Computed values

According to r2SCAN meta-GGA, full-Heusler Pd2MnSn has a mass density of 9.84 g/cm^3, an E_compound − E_competing phases of -5 meV/atom, a cohesive energy of the solid of 4.20 eV atom⁻¹ and a DOS at E_F of 0.38 per eV per atom.
According to r2SCAN+rVV10, monoclinic LaBi5O9 (space group Cm) has a mass density of 8.67 g/cm^3, an E_compound − E_competing phases of 80 meV/atom and a cohesive energy of the solid of 4.53 eV atom⁻¹.
At the r2SCAN meta-GGA level, Ti2CuIn (space group I4/mmm) shows a calculated energy gap of 0.00 eV.
At the r2SCAN meta-GGA level, α-quartz SiO2 shows a magnetization M of 0.00 μB per atom.
According to r2SCAN+rVV10, the monoclinic Ag2I3Br (20-1) surface (space group P21/m) has an E_surf of 0.20 J/m^2.
According to r2SCAN+rVV10, tetragonal Ag2HgGeSe4 (space group I-42m) has a magnetization M of 0.00 μB per atom.
According to r2SCAN+U, monoclinic YCu2O4 (space group C2/c) has a calculated direct gap E_g^dir of 0.84 eV.
At the HSE06 hybrid DFT level, tetragonal Sr6Cu3N5 (space group P42mc) shows a calculated energy gap of 1.48 eV.
According to r2SCAN meta-GGA, orthorhombic YNiSn3 (space group Pbcm) has a magnetization M of 0.00 μB per atom.
At the derived from the RPA on the spins' coupling (on r2SCAN+U's orbitals) level, melilite-type Ba2CoGe2O7 (remark: too small to rank the orders) shows a RPA energy of the ferromagnetic state relative to the most stable antiparallel order of 2 meV per magnetic atom.
At the r2SCAN+rVV10 level, tetragonal La8SnSb5 (space group I-4) shows a mass density of 6.68 g/cm^3, an E_compound − E_competing phases of 1 meV/atom, a cohesive energy of the solid of 4.91 eV atom⁻¹ and a DOS at E_F of 1.10 per eV per atom.
According to r2SCAN+DMFT at 600 K, paramagnetic, monoclinic CaV3O5 (space group P21/m) has a maximum root-mean-square z component of the instantaneous local moment in DMFT of 2.97 μB and a largest long-lived local moment along one axis in paramagnetic DMFT of 2.88 μB.
At the r2SCAN meta-GGA level, Cu2InBS4 (space group I-4) shows an incompressibility of 92 GPa.
According to r2SCAN meta-GGA, KNb4O5F (space group P4/mmm) has a formation energy of -2.55 eV atom⁻¹.
According to r2SCAN+rVV10, tetragonal Cd3BeS4 (space group I-42m) has a volume per atom of 21.8 A^3/atom.
At the DFT (PBEsol) level, orthorhombic SmNiGa4 (space group Cmcm) shows a volume per atom of 16.9 A^3/atom.
According to DD-r2SCANH, minyulite (KAl2(PO4)2F·4H2O) has an energy by which the lowest direct gap exceeds the band gap with the DD-r2SCANH functional of 0.00 eV.
According to GW (G0W0 from r2SCAN), rhombohedral LuGa(BO3)2 (space group R-3) has a calculated energy gap of 7.92 eV.
According to r2SCAN meta-GGA, the tetragonal BaMg2RhH8 (112) surface (space group P42/mmc) has an E_surf of 0.39 J/m^2.
According to vdW-DF-cx, Te2Se (space group P63mc) has a volume per atom of 29.1 A^3/atom.
At the r2SCAN+rVV10 level, the monoclinic TeBr (100) surface (space group C2/m) shows an E_surf of 0.17 J/m^2.
According to r2SCAN meta-GGA, the (112) surface of Sr3AlO4F (space group I4/mcm) has an E_surf of 1.01 J/m^2.
As measured, Ca3Al2O6 (Pa-3) has a formation enthalpy of -3600 kJ/mol (298 K). At the the RPA on formation and cohesion (on r2SCAN's orbitals) level, Ca3Al2O6 (space group I4/mmm) shows a cohesive energy E_coh from ACFDT-RPA of 5.64 eV atom⁻¹ and a RPA energy of formation ΔE_f of -3.29 eV atom⁻¹.
At the AMSET (on r2SCAN's bands) level, monoclinic Tl4SiS4 (space group Cc) (remark: without piezoelectric scattering) shows a μ_n in the cell of 7.4 cm2/V·s and a μ_p in the cell of 4.0 cm2/V·s.